compound  symmetry  functional  result
GeBi2S2Te2  I-4m2  r²SCAN  formation energy per atom -0.06 eV atom⁻¹
ZnWO3  C2/m  PBE  lowest zone-center optical phonon frequency (negative if imaginary) 91.55 cm-1